When O_i near the a-Al2O3/a-InGaZnO4 interface (0.8 Å into the amorphous InGaZnO4 from interface 1, bonded to 1 O at charge +2, bonded to 1 Al + 1 Ga + 1 Zn at charge -2) is calculated with HSE06 hybrid DFT (remark: one site in one model; a metastable level; this method missed its lab check), the trap energy ET − EV for the +1/0 transition, with respect to the a-InGaZnO4 valence band is 1.60 eV, the conduction band minimum of amorphous InGaZnO4 minus the (+1/0) charge transition level is 1.02 eV, the trap energy ET − EV for the +1/0 transition, with respect to the a-Al2O3 valence band is 1.21 eV and the conduction band minimum of amorphous Al2O3 minus the (+1/0) charge transition level is 4.23 eV. We ran HISS on oxygen vacancy (V_O) close to the interface between amorphous SiO2 and amorphous InGaZnO4 (site with 1 Ga and 2 In neighbors in amorphous InGaZnO4, 4.2 Å away from interface 1) (remark: one site in one model; the glass itself may hold the carrier; a nearby site is lower; a lower state of another sort isn't counted; not converged with the cell's size; a lower structure may be missing; the same calculation in HSE06 missed its lab check) and found that its trap energy ET − EV for the +2/0 transition, with respect to the a-InGaZnO4 valence band is 2.95 eV.